Calculated properties

According to PBEsol, AlNaS2 [R3m, no. 160] has a volume of 17.9 Å³/atom. According to WC, TiIrP [F-43m] has a volume of 15.9 Å³/atom.